- 4H-SiC, complex of N replacing C and Mg replacing Si, 4H polytype, charge +1, spin 1, on the hexagonal site of C and the quasi-cubic site of Si, about Cs symmetry, nucleus: Si with 4 C at 1.85 to 1.88 Å, 1.85 Å from the atom with the most spin, mean of 2 alike, the lower in isotropic coupling's size of 2 such: HSE06 (remark: the isotropic part lacks core polarization) Fermi-contact hyperfine coupling a for silicon-29 12.2 MHz, A_dip(²⁹Si) (A∥ = A_iso + 2A_dip) -0.53 MHz